| Formula | Space group | Case | Method | Remark | Result |
|---|---|---|---|---|---|
| CO overlayer on Rh(111) | - | 1.01 nm² cell | rev-vdW-DF2 | - | WF at 7.9 per nm² 7.17 eV; mean atoms-in-molecules (Bader) net charge per adsorbate at 7.9 per square nanometre -0.23 e; WF at 9.9 per nm² 7.07 eV; mean atoms-in-molecules (Bader) net charge per adsorbate at 9.9 per square nanometre -0.19 e; WF at 11.9 per nm² 7.06 eV; mean atoms-in-molecules (Bader) net charge per adsorbate at 11.9 per square nanometre -0.17 e |
| B at the coincidence-site interface formed by joining Ir(111) to Ti(0001) | - | one solute atom per 1.02 nm², matched at 16:13 surface cells, rotated by 13.9°, Ti strained by 2.7% and 2.7% | r2SCAN | not checked against measurements; an idealized interface, with no sites tried inside the Ti; the interface's composition is only metastable; the conductor would break within itself first | free-surface segregation energy from an interstitial site in bulk Ir (negative if bound), solute on the Ir fracture surface -1.37 eV |
| bare Al(111) slab | - | Si atom (in C3H9Si; bonded to 3 C, and to Al of the surface) of the adsorbed product of the step SiMe3(NMe2) → SiMe3* + NMe2*, coverage 0.91 per nm² | RPBE ΔSCF on r2SCAN+rVV10 geometries | not checked against measurements; the product may have lower forms | core-level Si 2p3/2 binding-energy shift (relative to Si bonded to N and 3 C in gaseous SiMe3(NMe2), after adding the adsorbate-free surface's work function) -2.48 eV |
| rutile-phase TiO2 | - | (100) film strained 25% of the way to the lattice of SnO2, space group Pnn2, the ideal rutile cell's axes, single domain at 0 K and fixed strain | LDA | the same calculation in r2SCAN+rVV10 missed its lab check; functionals disagree on how polar it is; the cell is polar, so this may be a frozen ferroelectric's response; undoped rutile TiO2 comes out much too soft | through-thickness large-signal dielectric constant κ for a ±1 MV/cm field swing 230; change in out-of-plane polarization from 0 to 1 MV/cm 20.28 μC/cm²; stored energy density at an out-of-plane field of 1 MV/cm 9.43 J/cm³ |
| reaction RhH(PF3)4(g) → 1/3 Rh2P(s) + 1/3 Rh(s) + 11/3 PF3(g) + HF(g) | - | - | RPBE//rev-vdW-DF2 | this method missed its lab check, putting depositions too far uphill | ΔE_rxn (electronic) 1.19 eV; reaction free energy ΔG(T = 200 °C, pi = 1 bar for each gas) -1.67 eV; reaction free energy ΔG(T = 300 °C, pi = 1 bar for each gas) -2.22 eV; reaction free energy ΔG(T = 400 °C, pi = 1 bar for each gas) -2.76 eV |
| Si dangling bond (backed by three O) with added H near the interface of nitrided SiO2 on Si0.75Ge0.25(110) strained to Si | - | 6.1 Å into the amorphous SiO2 from interface 1 | r2SCAN | one site in one model; this method missed its lab check | equilibrium Si-H bond length, charge state 0 1.468 Å; harmonic wavenumber of the Si-H stretching vibration for charge state 0 2294 cm-1; anharmonic Si-H stretch wavenumber, charge state 0 2228 cm-1; harmonic Si–deuterium stretch wavenumber, q = 0 1651 cm-1; anharmonic stretch wavenumber of the Si-D bond, charge 0 1616 cm-1 |
| amorphous InGaZnO_x (In/Ga/Zn molar ratio 3/1/2) | - | Zn atom (bonded to 6 O at 1.98 to 2.34 Å), defect-free, quenched sample 5 | r2SCAN with semicore states | such values missed their lab check; a learned potential made the glass | ⁶⁷Zn quadrupolar coupling constant C_Q 14.6 MHz |
| Li2Sb | P-62c | r2SCAN structure | r2SCAN + Boltzmann transport with a constant mean free path | this method missed its lab check; may not be converged; so anisotropic that a polycrystal's value can lie far from the mean | 1/(e·abs(mean RH)) at 295 K 0.833 ×10²² cm⁻³; Hall mobility per nm of mean free path at 295 K 1.32 cm² V⁻¹ s⁻¹ |